Calculated properties

| Crystal | Symmetry | Case | Method | Remark | Result |
|---|---|---|---|---|---|
| tetragonal BaLa4 | I4/mmm, #139 | - | OFR2 | - | D(E) averaged from about 0.4 eV below to about 0.4 eV above EF 1.641 states/eV per atom |
| Ti3NiS6 | R-3 | (11-20) surface, 5.8 Å film | vdW-DF2 | doubtful: the gap is so narrow that the bands may be crossed or inverted | computed smallest direct gap 0.159 eV |
| YBi5Sc2O12 | P1 | - | SevenNet-0 (machine-learned potential) | - | mean atomic volume 15.9 Å3/atom |
| rhombohedral TaBi6O12 | R-3, #148 | - | HSE06 | doubtful: the cell's symmetry or starting geometry may have kept it from a lower structure | D(E) averaged from about 0.4 eV below to about 0.4 eV above EF 0.340 states/eV per atom |
| NbPd9Ag2 | P4/mmm | Li substituting for Ag, 1 in 4 | LDA | doubtful: it includes the strain energy of another functional's geometry | energy of substitution -0.89 eV |
| monoclinic Mg3Zn4O7 | C2/m, #12 | V(Zn)^× center (site 2 of 2), 28-atom simulation cell | LDA | doubtful: the moment doesn't fit the electron count, so bands are partly filled on this k-mesh | net spin magnetisation per cell 1.887 Bohr magnetons; maximum site-projected spin moment 0.268 Bohr magnetons |
| (001)-oriented orthorhombic AgInBi surface | Immm, #71 | 17.6 Å thick film | HISS | - | work function φ 4.39 eV |
| tetragonal Ru2Al3 | I4/mmm, #139 | Cu(Ru) center, 1-in-10 replacement | r2SCAN | - | a 3.067 Å; c-axis length 14.37 Å; average distance from the dopant site to its 14 nearest neighbors 2.790 Å; relative change in volume per atom 0.045 % |
| rhombohedral Sr4IrO6 | R-3c, #167 | Cd(Ir) center, 1-in-4 replacement | r²SCAN+rVV10 | - | net spin magnetisation per cell 5 Bohr magnetons; maximum site-projected spin moment 0.832 Bohr magnetons |
| monoclinic Pd4Cu3In2 | C2/m, #12 | - | MACE-MPA-0 (machine-learned potential) | without LO-TO splitting | highest-frequency Γ mode without LO–TO splitting 183 cm^-1 |
| (11-20)-oriented rhombohedral HfZrCu6 surface | R-3, #148 | 7.4 Å thick film | HSE06 | doubtful: it includes the strain energy of another functional's geometry | γ_surf 1.68 J m⁻² |
| cubic Laves phase NbCo2 | - | Ti(Co) center, 1-in-16 replacement | PBEsol | - | energy of substitution -0.24 eV |